Relaxed structures from a DFT study of CH3N(CH3)CH2C(CH3)O adsorbed on Al/Cu-terminated η2-CuAl(001) (axes b < c < a)

They can include metastable forms and reference structures, such as a clean host or a free molecule. Learned potentials proposed many of the starting structures, and made any amorphous part.

A slab (Al60C5Cu55H11NO), relaxed in rev-vdW-DF2 with the first 80 atoms held:
133
Lattice="11.861 0 0 -5.7262 10.3872 0 0 0 27.5" pbc="T T F"
Al 3.222 1.439 6
Cu 5.719 1.651 6.026
Al -0.295 3.516 6
Cu 2.202 3.728 6.026
Al 8.048 5.594 6
Cu -1.315 5.806 6.026
Al 4.531 7.671 6
Cu 7.028 7.883 6.026
Al 1.013 9.749 6
Cu 3.511 9.961 6.026
Al 8.217 1.863 6.053
Al 4.699 3.94 6.053
Al 1.182 6.018 6.053
Al -2.335 8.095 6.053
Al 6.008 10.173 6.053
Cu 1.074 1.818 7.314
Cu 9.417 3.895 7.314
Cu 5.9 5.973 7.314
Cu 2.382 8.05 7.314
Cu -1.135 10.128 7.314
Cu 10.333 1.429 7.399
Cu 6.815 3.507 7.399
Cu 3.298 5.584 7.399
Cu -0.219 7.662 7.399
Cu -3.737 9.739 7.399
Al 5.745 1.694 8.638
Al 2.228 3.772 8.638
Al -1.29 5.849 8.638
Al 7.054 7.926 8.638
Al 3.536 10.004 8.638
Al 2.954 0.985 8.86
Al -0.563 3.063 8.86
Al 7.78 5.14 8.86
Al 4.263 7.217 8.86
Al 0.745 9.295 8.86
Al 0.163 0.276 9.083
Al 8.507 2.353 9.083
Al 4.989 4.431 9.083
Al 1.472 6.508 9.083
Al -2.046 8.586 9.083
Cu 7.436 0.541 10.321
Cu 3.919 2.618 10.321
Cu 0.401 4.696 10.321
Cu -3.116 6.773 10.321
Cu 5.227 8.851 10.321
Cu 4.834 0.152 10.406
Cu 1.317 2.229 10.406
Cu -2.201 4.307 10.406
Cu 6.143 6.384 10.406
Cu 2.625 8.462 10.406
Al 9.552 0.107 11.668
Cu 0.189 0.319 11.694
Al 2.686 0.531 11.72
Al 6.035 2.185 11.668
Cu 8.532 2.397 11.694
Al -0.832 2.608 11.72
Al 2.517 4.262 11.668
Cu 5.015 4.474 11.694
Al 7.512 4.686 11.72
Al -1 6.34 11.668
Cu 1.497 6.551 11.694
Al 3.995 6.763 11.72
Al -4.518 8.417 11.668
Cu -2.02 8.629 11.694
Al 0.477 8.841 11.72
Cu 7.404 0.486 12.982
Cu 3.886 2.564 12.982
Cu 0.369 4.641 12.982
Cu -3.148 6.718 12.982
Cu 5.195 8.796 12.982
Cu 4.802 0.097 13.067
Cu 1.284 2.175 13.067
Cu -2.233 4.252 13.067
Cu 6.111 6.33 13.067
Cu 2.593 8.407 13.067
Al 0.214 0.362 14.305
Al 8.557 2.44 14.305
Al 5.04 4.517 14.305
Al 1.523 6.595 14.305
Al -1.995 8.672 14.305
Al 5.786 1.772 14.533
Al 7.102 7.995 14.529
Al 3.576 10.069 14.526
Al 2.285 3.808 14.555
Al -1.302 5.885 14.589
Al -0.558 3.074 14.671
Al 0.778 9.34 14.721
Al 3.01 1.019 14.752
Al 7.782 5.214 14.768
Al 4.284 7.263 14.759
Cu 0.635 5.087 16.009
Cu -0.277 7.528 16.004
Cu 10.243 1.281 16.058
Cu 6.75 3.377 16.078
Cu 3.179 5.462 16.093
Cu -3.823 9.61 16.066
Cu 7.703 0.988 16.184
Cu 4.153 3.096 16.227
Cu -2.809 7.209 16.232
Cu 5.478 9.281 16.178
Al 0.611 1.056 17.074
Al 8.979 3.125 17.106
Cu -0.466 3.231 17.112
Al 5.434 5.165 17.087
Al -1.627 9.306 17.098
Cu 0.813 9.441 17.196
Al 3.239 9.507 17.242
Cu 3.028 1.19 17.252
Al 5.508 1.313 17.287
Cu 7.954 5.313 17.284
Cu 4.326 7.346 17.265
Al 6.834 7.54 17.302
Al 1.995 3.579 17.529
Al 1.712 7.011 17.481
Al -1.307 5.601 17.628
O -0.424 5.834 19.146
C 0.886 6.396 19.288
N 2.001 4.021 19.6
H 4.125 4.062 19.707
H 0.124 8.396 19.695
H 1.007 2.171 19.938
H -0.064 3.618 19.884
H 3.391 2.452 19.951
C 1.846 5.46 20.039
H 2.849 5.916 19.985
C 0.901 3.225 20.224
C 3.285 3.525 20.168
C 0.761 7.639 20.179
H 1.739 8.105 20.383
H 1.566 5.409 21.114
H 0.289 7.365 21.142
H 0.97 3.318 21.321
H 3.298 3.688 21.259

A slab (Al60C5Cu55H11NO), relaxed in rev-vdW-DF2 with the first 80 atoms held:
133
Lattice="11.861 0 0 -5.7262 10.3872 0 0 0 27.5" pbc="T T F"
Al 3.222 1.439 6
Cu 5.719 1.651 6.026
Al -0.295 3.516 6
Cu 2.202 3.728 6.026
Al 8.048 5.594 6
Cu -1.315 5.806 6.026
Al 4.531 7.671 6
Cu 7.028 7.883 6.026
Al 1.013 9.749 6
Cu 3.511 9.961 6.026
Al 8.217 1.863 6.053
Al 4.699 3.94 6.053
Al 1.182 6.018 6.053
Al -2.335 8.095 6.053
Al 6.008 10.173 6.053
Cu 1.074 1.818 7.314
Cu 9.417 3.895 7.314
Cu 5.9 5.973 7.314
Cu 2.382 8.05 7.314
Cu -1.135 10.128 7.314
Cu 10.333 1.429 7.399
Cu 6.815 3.507 7.399
Cu 3.298 5.584 7.399
Cu -0.219 7.662 7.399
Cu -3.737 9.739 7.399
Al 5.745 1.694 8.638
Al 2.228 3.772 8.638
Al -1.29 5.849 8.638
Al 7.054 7.926 8.638
Al 3.536 10.004 8.638
Al 2.954 0.985 8.86
Al -0.563 3.063 8.86
Al 7.78 5.14 8.86
Al 4.263 7.217 8.86
Al 0.745 9.295 8.86
Al 0.163 0.276 9.083
Al 8.507 2.353 9.083
Al 4.989 4.431 9.083
Al 1.472 6.508 9.083
Al -2.046 8.586 9.083
Cu 7.436 0.541 10.321
Cu 3.919 2.618 10.321
Cu 0.401 4.696 10.321
Cu -3.116 6.773 10.321
Cu 5.227 8.851 10.321
Cu 4.834 0.152 10.406
Cu 1.317 2.229 10.406
Cu -2.201 4.307 10.406
Cu 6.143 6.384 10.406
Cu 2.625 8.462 10.406
Al 9.552 0.107 11.668
Cu 0.189 0.319 11.694
Al 2.686 0.531 11.72
Al 6.035 2.185 11.668
Cu 8.532 2.397 11.694
Al -0.832 2.608 11.72
Al 2.517 4.262 11.668
Cu 5.015 4.474 11.694
Al 7.512 4.686 11.72
Al -1 6.34 11.668
Cu 1.497 6.551 11.694
Al 3.995 6.763 11.72
Al -4.518 8.417 11.668
Cu -2.02 8.629 11.694
Al 0.477 8.841 11.72
Cu 7.404 0.486 12.982
Cu 3.886 2.564 12.982
Cu 0.369 4.641 12.982
Cu -3.148 6.718 12.982
Cu 5.195 8.796 12.982
Cu 4.802 0.097 13.067
Cu 1.284 2.175 13.067
Cu -2.233 4.252 13.067
Cu 6.111 6.33 13.067
Cu 2.593 8.407 13.067
Al 0.214 0.362 14.305
Al 8.557 2.44 14.305
Al 5.04 4.517 14.305
Al 1.523 6.595 14.305
Al -1.995 8.672 14.305
Al 5.798 1.79 14.501
Al 2.262 3.835 14.531
Al -1.242 5.919 14.519
Al 7.114 7.987 14.514
Al 3.532 10.035 14.587
Al -0.538 3.105 14.712
Al 4.3 7.227 14.72
Al 0.734 9.359 14.748
Al 2.985 1.022 14.751
Al 7.803 5.173 14.753
Cu 10.263 1.306 16
Cu 5.447 9.244 16.023
Cu 6.761 3.334 16.12
Cu 3.204 5.445 16.071
Cu -0.291 7.513 16.071
Cu -3.855 9.607 16.074
Cu 7.709 0.954 16.151
Cu 4.147 3.043 16.168
Cu 0.662 5.125 16.174
Cu -2.863 7.187 16.174
Al 5.4 5.144 17.101
Al 1.939 7.288 17.119
Al -1.639 9.266 17.122
Al 5.478 1.26 17.2
Cu -0.498 3.163 17.183
Al -1.569 5.345 17.217
Cu 4.356 7.4 17.213
Cu 0.876 9.452 17.246
Cu 2.985 1.095 17.257
Al 1.922 3.278 17.256
Cu 7.855 5.258 17.252
Al 6.814 7.567 17.291
Al 0.426 0.759 17.508
Al 8.86 2.844 17.474
Al 3.497 9.846 17.607
O 11.622 0.093 19.011
C 10.228 0.145 19.343
H 7.469 0.664 19.494
N 8.758 2.353 19.541
H -1.021 2.192 19.604
H 6.652 2.236 19.732
C 9.988 1.567 19.916
C 7.541 1.64 19.991
H -2.123 4.174 20.034
H 7.954 4.262 20.018
H 4.503 8.474 20.06
C 8.817 3.638 20.293
C 4.266 9.482 20.433
H 3.217 9.48 20.774
H 10.006 1.524 21.025
H 7.575 1.498 21.085
H 4.919 9.683 21.304
H 8.801 3.434 21.377

A slab (Al60C5Cu55H11NO), relaxed in rev-vdW-DF2 with the first 80 atoms held:
133
Lattice="11.861 0 0 -5.7262 10.3872 0 0 0 27.5" pbc="T T F"
Al 3.222 1.439 6
Cu 5.719 1.651 6.026
Al -0.295 3.516 6
Cu 2.202 3.728 6.026
Al 8.048 5.594 6
Cu -1.315 5.806 6.026
Al 4.531 7.671 6
Cu 7.028 7.883 6.026
Al 1.013 9.749 6
Cu 3.511 9.961 6.026
Al 8.217 1.863 6.053
Al 4.699 3.94 6.053
Al 1.182 6.018 6.053
Al -2.335 8.095 6.053
Al 6.008 10.173 6.053
Cu 1.074 1.818 7.314
Cu 9.417 3.895 7.314
Cu 5.9 5.973 7.314
Cu 2.382 8.05 7.314
Cu -1.135 10.128 7.314
Cu 10.333 1.429 7.399
Cu 6.815 3.507 7.399
Cu 3.298 5.584 7.399
Cu -0.219 7.662 7.399
Cu -3.737 9.739 7.399
Al 5.745 1.694 8.638
Al 2.228 3.772 8.638
Al -1.29 5.849 8.638
Al 7.054 7.926 8.638
Al 3.536 10.004 8.638
Al 2.954 0.985 8.86
Al -0.563 3.063 8.86
Al 7.78 5.14 8.86
Al 4.263 7.217 8.86
Al 0.745 9.295 8.86
Al 0.163 0.276 9.083
Al 8.507 2.353 9.083
Al 4.989 4.431 9.083
Al 1.472 6.508 9.083
Al -2.046 8.586 9.083
Cu 7.436 0.541 10.321
Cu 3.919 2.618 10.321
Cu 0.401 4.696 10.321
Cu -3.116 6.773 10.321
Cu 5.227 8.851 10.321
Cu 4.834 0.152 10.406
Cu 1.317 2.229 10.406
Cu -2.201 4.307 10.406
Cu 6.143 6.384 10.406
Cu 2.625 8.462 10.406
Al 9.552 0.107 11.668
Cu 0.189 0.319 11.694
Al 2.686 0.531 11.72
Al 6.035 2.185 11.668
Cu 8.532 2.397 11.694
Al -0.832 2.608 11.72
Al 2.517 4.262 11.668
Cu 5.015 4.474 11.694
Al 7.512 4.686 11.72
Al -1 6.34 11.668
Cu 1.497 6.551 11.694
Al 3.995 6.763 11.72
Al -4.518 8.417 11.668
Cu -2.02 8.629 11.694
Al 0.477 8.841 11.72
Cu 7.404 0.486 12.982
Cu 3.886 2.564 12.982
Cu 0.369 4.641 12.982
Cu -3.148 6.718 12.982
Cu 5.195 8.796 12.982
Cu 4.802 0.097 13.067
Cu 1.284 2.175 13.067
Cu -2.233 4.252 13.067
Cu 6.111 6.33 13.067
Cu 2.593 8.407 13.067
Al 0.214 0.362 14.305
Al 8.557 2.44 14.305
Al 5.04 4.517 14.305
Al 1.523 6.595 14.305
Al -1.995 8.672 14.305
Al 5.802 1.74 14.548
Al -1.237 5.924 14.53
Al 7.091 7.99 14.543
Al 3.572 10.082 14.529
Al 2.232 3.823 14.579
Al -0.562 3.134 14.742
Al 7.816 5.192 14.749
Al 0.796 9.337 14.746
Al 3.003 1.037 14.807
Al 4.289 7.274 14.759
Cu 10.247 1.303 16.06
Cu 4.164 3.043 16.087
Cu 6.733 3.377 16.073
Cu 3.214 5.448 16.087
Cu -0.296 7.542 16.063
Cu -3.812 9.604 16.062
Cu 7.674 1.029 16.234
Cu 0.705 5.155 16.232
Cu -2.837 7.23 16.183
Cu 5.491 9.315 16.186
Al 0.642 1.083 17.01
Al 5.44 5.21 17.02
Al 8.966 3.111 17.084
Al 1.898 7.267 17.119
Al -1.597 9.37 17.094
Cu -0.422 3.243 17.229
Cu 7.897 5.325 17.248
Cu 0.821 9.506 17.244
Al -1.483 5.482 17.314
Cu 4.358 7.407 17.264
Al 6.846 7.58 17.333
Al 3.3 9.651 17.303
Cu 3.052 1.155 17.356
Al 5.515 1.454 17.508
Al 2.102 3.498 17.596
C 2.907 1.85 19.32
O 2.657 3.263 19.272
H 6.594 3.796 19.387
H 4.787 3.973 19.392
N 5.497 1.982 19.535
H 0.794 1.424 19.648
C 5.648 3.436 19.813
H 7.562 1.642 19.873
H 6.533 0.193 20.035
H 1.875 0.071 20.102
C 1.772 1.168 20.089
C 4.182 1.515 20.094
H 4.244 0.419 20.176
C 6.596 1.27 20.241
H 5.65 3.599 20.904
H 1.747 1.538 21.134
H 4.11 1.933 21.122
H 6.522 1.45 21.326

A slab (Al60C5Cu55H11NO), relaxed in rev-vdW-DF2 with the first 80 atoms held:
133
Lattice="11.861 0 0 -5.7262 10.3872 0 0 0 27.5" pbc="T T F"
Al 3.222 1.439 6
Cu 5.719 1.651 6.026
Al -0.295 3.516 6
Cu 2.202 3.728 6.026
Al 8.048 5.594 6
Cu -1.315 5.806 6.026
Al 4.531 7.671 6
Cu 7.028 7.883 6.026
Al 1.013 9.749 6
Cu 3.511 9.961 6.026
Al 8.217 1.863 6.053
Al 4.699 3.94 6.053
Al 1.182 6.018 6.053
Al -2.335 8.095 6.053
Al 6.008 10.173 6.053
Cu 1.074 1.818 7.314
Cu 9.417 3.895 7.314
Cu 5.9 5.973 7.314
Cu 2.382 8.05 7.314
Cu -1.135 10.128 7.314
Cu 10.333 1.429 7.399
Cu 6.815 3.507 7.399
Cu 3.298 5.584 7.399
Cu -0.219 7.662 7.399
Cu -3.737 9.739 7.399
Al 5.745 1.694 8.638
Al 2.228 3.772 8.638
Al -1.29 5.849 8.638
Al 7.054 7.926 8.638
Al 3.536 10.004 8.638
Al 2.954 0.985 8.86
Al -0.563 3.063 8.86
Al 7.78 5.14 8.86
Al 4.263 7.217 8.86
Al 0.745 9.295 8.86
Al 0.163 0.276 9.083
Al 8.507 2.353 9.083
Al 4.989 4.431 9.083
Al 1.472 6.508 9.083
Al -2.046 8.586 9.083
Cu 7.436 0.541 10.321
Cu 3.919 2.618 10.321
Cu 0.401 4.696 10.321
Cu -3.116 6.773 10.321
Cu 5.227 8.851 10.321
Cu 4.834 0.152 10.406
Cu 1.317 2.229 10.406
Cu -2.201 4.307 10.406
Cu 6.143 6.384 10.406
Cu 2.625 8.462 10.406
Al 9.552 0.107 11.668
Cu 0.189 0.319 11.694
Al 2.686 0.531 11.72
Al 6.035 2.185 11.668
Cu 8.532 2.397 11.694
Al -0.832 2.608 11.72
Al 2.517 4.262 11.668
Cu 5.015 4.474 11.694
Al 7.512 4.686 11.72
Al -1 6.34 11.668
Cu 1.497 6.551 11.694
Al 3.995 6.763 11.72
Al -4.518 8.417 11.668
Cu -2.02 8.629 11.694
Al 0.477 8.841 11.72
Cu 7.404 0.486 12.982
Cu 3.886 2.564 12.982
Cu 0.369 4.641 12.982
Cu -3.148 6.718 12.982
Cu 5.195 8.796 12.982
Cu 4.802 0.097 13.067
Cu 1.284 2.175 13.067
Cu -2.233 4.252 13.067
Cu 6.111 6.33 13.067
Cu 2.593 8.407 13.067
Al 0.214 0.362 14.305
Al 8.557 2.44 14.305
Al 5.04 4.517 14.305
Al 1.523 6.595 14.305
Al -1.995 8.672 14.305
Al 5.787 1.766 14.54
Al 2.27 3.84 14.532
Al 7.074 7.995 14.544
Al 3.58 10.069 14.531
Al -1.257 5.889 14.564
Al -0.515 3.092 14.725
Al 4.267 7.269 14.721
Al 2.99 1.03 14.76
Al 7.811 5.216 14.838
Al 0.775 9.351 14.757
Cu 10.248 1.294 16.057
Cu 6.745 3.38 16.081
Cu 3.226 5.448 16.06
Cu -2.868 7.196 16.106
Cu -0.303 7.523 16.067
Cu -3.817 9.587 16.095
Cu 7.706 0.993 16.186
Cu 4.188 3.075 16.189
Cu 0.661 5.154 16.18
Cu 5.513 9.295 16.198
Al 0.607 1.044 17.049
Al 8.969 3.15 17.059
Al 5.473 5.214 17.062
Al 1.901 7.23 17.115
Al -1.605 9.316 17.087
Cu -0.465 3.24 17.205
Cu 4.359 7.389 17.199
Cu 3.06 1.159 17.263
Al 5.533 1.325 17.32
Al 2.004 3.42 17.32
Cu 0.85 9.459 17.262
Al 3.325 9.624 17.305
Cu 7.917 5.354 17.447
Al -1.419 5.548 17.531
Al 6.863 7.601 17.478
O -1.658 5.848 19.247
C -3.087 5.834 19.352
H -2.688 7.929 19.38
N 7.093 7.827 19.533
H -3.994 9.804 19.497
H 6.091 9.684 19.71
C -3.422 7.252 19.845
H 5.976 6.06 19.908
H 8.818 3.775 20.008
H 5.051 7.577 20.035
C -4.801 9.241 19.985
C 8.396 4.736 20.34
C 6.017 7.098 20.251
H 7.312 4.602 20.46
H -3.269 7.311 20.944
H -4.675 9.291 21.079
H 8.837 4.962 21.331
H 6.217 7.125 21.336

A slab (Al60C5Cu55H11NO), relaxed in rev-vdW-DF2 with the first 80 atoms held:
133
Lattice="11.861 0 0 -5.7262 10.3872 0 0 0 27.5" pbc="T T F"
Al 3.222 1.439 6
Cu 5.719 1.651 6.026
Al -0.295 3.516 6
Cu 2.202 3.728 6.026
Al 8.048 5.594 6
Cu -1.315 5.806 6.026
Al 4.531 7.671 6
Cu 7.028 7.883 6.026
Al 1.013 9.749 6
Cu 3.511 9.961 6.026
Al 8.217 1.863 6.053
Al 4.699 3.94 6.053
Al 1.182 6.018 6.053
Al -2.335 8.095 6.053
Al 6.008 10.173 6.053
Cu 1.074 1.818 7.314
Cu 9.417 3.895 7.314
Cu 5.9 5.973 7.314
Cu 2.382 8.05 7.314
Cu -1.135 10.128 7.314
Cu 10.333 1.429 7.399
Cu 6.815 3.507 7.399
Cu 3.298 5.584 7.399
Cu -0.219 7.662 7.399
Cu -3.737 9.739 7.399
Al 5.745 1.694 8.638
Al 2.228 3.772 8.638
Al -1.29 5.849 8.638
Al 7.054 7.926 8.638
Al 3.536 10.004 8.638
Al 2.954 0.985 8.86
Al -0.563 3.063 8.86
Al 7.78 5.14 8.86
Al 4.263 7.217 8.86
Al 0.745 9.295 8.86
Al 0.163 0.276 9.083
Al 8.507 2.353 9.083
Al 4.989 4.431 9.083
Al 1.472 6.508 9.083
Al -2.046 8.586 9.083
Cu 7.436 0.541 10.321
Cu 3.919 2.618 10.321
Cu 0.401 4.696 10.321
Cu -3.116 6.773 10.321
Cu 5.227 8.851 10.321
Cu 4.834 0.152 10.406
Cu 1.317 2.229 10.406
Cu -2.201 4.307 10.406
Cu 6.143 6.384 10.406
Cu 2.625 8.462 10.406
Al 9.552 0.107 11.668
Cu 0.189 0.319 11.694
Al 2.686 0.531 11.72
Al 6.035 2.185 11.668
Cu 8.532 2.397 11.694
Al -0.832 2.608 11.72
Al 2.517 4.262 11.668
Cu 5.015 4.474 11.694
Al 7.512 4.686 11.72
Al -1 6.34 11.668
Cu 1.497 6.551 11.694
Al 3.995 6.763 11.72
Al -4.518 8.417 11.668
Cu -2.02 8.629 11.694
Al 0.477 8.841 11.72
Cu 7.404 0.486 12.982
Cu 3.886 2.564 12.982
Cu 0.369 4.641 12.982
Cu -3.148 6.718 12.982
Cu 5.195 8.796 12.982
Cu 4.802 0.097 13.067
Cu 1.284 2.175 13.067
Cu -2.233 4.252 13.067
Cu 6.111 6.33 13.067
Cu 2.593 8.407 13.067
Al 0.214 0.362 14.305
Al 8.557 2.44 14.305
Al 5.04 4.517 14.305
Al 1.523 6.595 14.305
Al -1.995 8.672 14.305
Al -1.236 5.914 14.534
Al 7.092 7.99 14.52
Al 3.567 10.084 14.544
Al 5.811 1.732 14.559
Al 2.212 3.799 14.61
Al 2.963 0.99 14.66
Al 7.801 5.182 14.748
Al 4.298 7.266 14.722
Al -0.565 3.141 14.771
Al 0.801 9.331 14.751
Cu 4.17 3.008 16.004
Cu 3.25 5.459 15.999
Cu -3.837 9.59 16.046
Cu 10.26 1.311 16.08
Cu 6.693 3.393 16.102
Cu -0.296 7.53 16.07
Cu -2.856 7.212 16.17
Cu 5.489 9.319 16.181
Cu 7.662 1.043 16.271
Cu 0.734 5.134 16.266
Al 0.632 1.06 17.109
Cu 3.034 1.14 17.094
Al 8.957 3.112 17.086
Al 1.904 7.238 17.102
Al -1.606 9.363 17.057
Cu 7.85 5.297 17.245
Cu 4.337 7.398 17.195
Al 6.777 7.478 17.246
Cu 0.821 9.5 17.247
Cu -0.387 3.245 17.288
Al -1.496 5.476 17.311
Al 3.297 9.645 17.31
Al 5.281 5.034 17.438
Al 5.458 1.464 17.536
Al 2.291 3.51 17.635
O 4.662 4.606 19.028
C 3.515 3.845 19.35
N 5.257 1.853 19.61
H 6.482 3.591 19.722
H 7.354 2.02 19.845
H 2.306 5.56 19.92
H -1.322 10.313 19.931
H 3.175 1.776 19.961
C 3.97 2.535 20.046
H 0.46 10.374 20.04
C 6.452 2.58 20.133
C 5.257 0.521 20.282
C 2.674 4.622 20.365
H 1.8 4.039 20.7
H 4.118 2.74 21.129
H 6.394 2.635 21.233
H 3.285 4.886 21.251
H 5.183 0.662 21.374
